Crystal, Space group, Theory, Screening wavenumber [Å⁻¹]
Na(NH3)I, No. 9, a fit to the RPA's screening (on r²SCAN's bands), 1.09
chalcopyrite lithium indium ditelluride, No. 122, a fit to the RPA's screening (on r²SCAN's bands), 1.10
CsLaTe2, No. 166, a fit to the RPA's screening (on r²SCAN's bands), 1.14
Ga3S4, No. 58, a fit to the RPA's screening (on r²SCAN's bands), 1.23
Li2MgH4, No. 74, a fit to the RPA's screening (on r²SCAN's bands), 1.15
cubic dirubidium telluride, -, a fit to the RPA's screening (on r²SCAN's bands), 1.04
NaSH, P63mc, a fit to the RPA's screening (on r²SCAN's bands), 1.11
Hg3SbS4Cl, No. 160, a fit to the RPA's screening (on r²SCAN's bands), 1.22